Calculated properties

We ran PBEsol ΔSCF on r2SCAN+rVV10 geometries on a surface Hf atom (bonded to 6 O, and to O of the adsorbate; 1.8 Å below the adsorbate-free surface's top heavy atom; one of 2 alike) beside reacted HCOOH (split into CHO2 (on Hf) and H (on O)) on HfO<sub>2</sub>(-111) (monoclinic, hydroxylated, 2.3 terminal OH nm⁻² + 2.3 bridging OH nm⁻²) (areal coverage of 0.76 per square nanometer) (remark: its lab check passed, but had no case like this; its calibration, in a metal, may not carry over; other products may be lower; less sure for a transition metal in a compound) and found that its hafnium 4f7/2 ionisation energy referred to the adsorbate-free surface's vacuum level after calibration against a single measured line is 21.12 eV.